Calculated properties

[harmonic transition-state theory on rev-vdW-DF2] CN* → C* + N* on Rh(100) (remark: this method missed its lab check on barriers): log10 of the forward rate constant in s⁻¹ (200 °C) = -4.5, log10 of the forward rate constant in s⁻¹ (300 °C) = -1.5, log10 of the forward rate constant in s⁻¹ (400 °C) = 0.6, log10 of the backward rate constant in s⁻¹ (300 °C, per site at unit coverages) = -6.7
[harmonic transition-state theory on optB88-vdW//rev-vdW-DF2] CF* → C* + F* on Ir(100) (remark: the same calculation in rev-vdW-DF2 missed its lab check on barriers): log10 of the forward rate constant in s⁻¹ (200 °C) = -0.3, log10 of the forward rate constant in s⁻¹ (300 °C) = 2.1, log10 of the forward rate constant in s⁻¹ (400 °C) = 3.7, log10 of the backward rate constant in s⁻¹ (300 °C, per site at unit coverages) = 1.5